Calculated properties

[r²SCAN] underdense amorphous InGaZnO₄ of density 5.24 g/cm³, Zn atom (bonded to 5 O; 3.36 Å from the defect) at interstitial H (charge -1; as a hydroxyl; nearest metals Zn at 2.5 Å, In at 2.7 Å, In at 2.7 Å, Zn at 3.1 Å and In at 3.3 Å) (remark: not checked against measurements; a learned potential made the glass; it may ionize in a larger cell; metals trap two of the electrons, and in HSE06 such forms are almost never as stable as charge +1; includes a lasting rearrangement of the glass; without the cell's charged background, about 0.2 eV higher per unit of positive charge; with the core hole its sign may differ): initial-state Zn 1s core-level binding energy shift relative to the Zn average in the defect-free film = -0.02 eV, initial-state Zn 1s core-level binding energy shift relative to the same atom in the defect-free structure = 0.21 eV
[HSE06-D3(BJ)//r²SCAN+rVV10] a-SiO₂ (4.1 OH/nm²), tetrakis(dimethylamido)hafnium adsorbed on a full inhibitor layer of tris(dimethylamino)(methyl)silane (bound by SiMe(NMe2)3 + H* → SiC5H15N2* + C2H7N; 1.4 per nm²), less one molecule per cell,, slab cell with a surface area of 1.45 nm² (remark: not checked against measurements; one patch of a glass that a learned potential made; the slab has a lower form): adsorption energy for molecular (undissociated) adsorption, negative if favorable = -1.33 eV